First-principles data

Q: What does DFT-r2SCAN give for orthorhombic Pd₉Si₂ (space group Pnma)?
A: The Pd RMS displacement per axis at 298 K is 0.083 angstrom and the Si RMS displacement per axis at 298 K is 0.093 angstrom.

Task: estimate the DFT-r2SCAN result for Li2MgGeO4 (space group Pmn21).
Answer: Li RMS displacement per axis at 298 K 0.101 angstrom, Mg RMS displacement per axis at 298 K 0.082 angstrom, Ge RMS displacement per axis at 298 K 0.069 angstrom and O RMS displacement per axis at 298 K 0.083 angstrom